At the DFT (r2SCAN) level, a (100)-oriented cubic BiNiSe surface [P2₁3] (terminated by BiSe over Ni) shows a WF of 4.4 eV.
According to DFT (r2SCAN), the (100) surface of Ca4IrGa3 [Pmm2] (ending in Ca2IrGa over Ca2Ga2) has a WF of 3.0 eV.
At the DFT (r2SCAN) level, the (100) surface of Nb2FeB2 [P4/mbm] (ending in Fe over B) shows a WF of 4.3 eV.
At the DFT (r2SCAN) level, a (101)-oriented tetragonal MnAu₄ surface [I4/m] (terminated by Au over Au, Au and Au) shows a WF of 4.8 eV.
According to DFT (r2SCAN), a (0001)-oriented hexagonal Ti₅CuSb₃ surface [P6₃/mcm] (terminated by Ti₂Cu over Ti₃Sb₃) has a WF of 3.2 eV.
At the DFT (r2SCAN) level, a (0001)-oriented hexagonal holmium digallide surface [P6/mmm] (terminated by Ho over 2 Ga) shows a WF of 3.6 eV.
According to DFT (r2SCAN), the (211) surface of La2C3 [I-43d] (ending in La over La and C) has a WF of 2.3 eV.
At the DFT (r2SCAN) level, a (111)-oriented cubic TaRuRhZn surface [F4̄3m] (terminated by Zn over Ru) shows a WF of 4.6 eV.
At the DFT (r2SCAN) level, a (111)-oriented cubic NdIrSi surface [P2₁3] (terminated by Nd over Si) shows a WF of 4.0 eV.
According to DFT (r2SCAN), a (110)-oriented monoclinic Cu₂HgGeSe₂S₂ surface [C2] (terminated by S over Cu) has a WF of 6.1 eV.
According to DFT (r2SCAN), a (021)-oriented orthorhombic Ba₅Si₂N₆ surface [P2₁2₁2₁] (terminated by 2 Ba over Ba, N, N and 2 Ba) has a WF of 1.9 eV.
According to DFT (r2SCAN), a (101̄4)-oriented rhombohedral AgZnAl₂ surface [R3̄m] (terminated by AgZnAl₂ over AgZnAl₂) has a WF of 4.3 eV.
According to DFT (r2SCAN), a (100)-oriented monoclinic Li₃Ta₁₂O₃₁ surface [Pm] (terminated by O over Ta₂O₂) has a WF of 5.7 eV.
According to r2SCAN+rVV10, the (1-11) surface of In5SnSb3Te [P1] (ending in 5 In over SnSb3Te) has a WF of 3.4 eV.
According to DFT (r2SCAN), a (011)-oriented orthorhombic GaIrS surface [Pmn2₁] (terminated by a half-occupied layer of S over Ga) has a WF of 4.4 eV.
According to DFT (r2SCAN), a (101̄1)-oriented delta′-niobium mononitride surface (terminated by N over Nb) has a WF of 4.3 eV. In the lab, NbN (phase not stated) shows a work function of 3.92 eV.